First-principles data

near-interfacial V_O in an amorphous Al₂O₃/InGaZn₄O₇ bilayer, both layers amorphous, 0.2 Å into the amorphous InGaZn4O7 from interface 2 / DFT (r2SCAN) (remark: one site in one model; one charge is only metastable; the glass itself may hold the carrier; a lower structure may be missing; the same calculation in HSE06 missed its lab check) / (+2/+1) charge transition level above the VBM of amorphous InGaZn₄O₇ 1.71 eV / (+2/0) charge transition level above the VBM of amorphous InGaZn₄O₇ 1.54 eV
B(OH)F-OSi(OH)₃ + HF₂⁻ reaction in water (B–O cleavage, borosilicate glass cluster model), 3 further explicit waters, etchant at 1 mol/L, associative path / B3LYP-D4/C-PCM (remark: this method missed its lab check) / ΔG at 25 °C from the lower to the upper of the two points defining the ωB97M-V barrier 60.9 kJ/mol